DFT results

compound	space group	system	theory	remark	work function φ [eV]
CaSc2Zn9 (100) surface	C2/m	12.8 Å film	PBEsol	-	3.94
HfGe2	-	(100) film, about 8 Å thick, with Pb for the outermost Ge	optB88-vdW	-	4.38
Ga2Sn2Bi (101) surface	I4/mmm	7.5 Å film	TASK	doubtful	3.73
Cs2PdAuO4 (010) surface	Amm2	10.4 Å film	BLYP	-	3.14